## orthorhombic Ta3CoRu2 (Cmmm)
r2SCAN results
Ta 5d orbital occupancy per atom: 3.9
centroid of the occupied Ta 5d PDOS (E_F = 0): -3.47 eV
Co 3d orbital occupancy per atom: 7.7
centroid of the occupied Co 3d PDOS (E_F = 0): -3.29 eV
Ru 4d orbital occupancy per atom: 7.3
centroid of the occupied Ru 4d PDOS (E_F = 0): -3.76 eV